Crystal & System & Method & Quadrupole coupling eQVzz/h of ⁷⁵As [MHz] & Net spin on the atom (in its Voronoi cell) [electrons] \\
\hline
gallium(III) arsenide & V$_{Ga}$–B$_{Ga}$ complex, charge -2, spin 1/2, about Cs symmetry, nucleus: As with 1 B at 2.13 Å and 2 Ga at 2.50 Å, with the most spin & r2SCAN on HSE06 geometries & 54.7 & 0.504 \\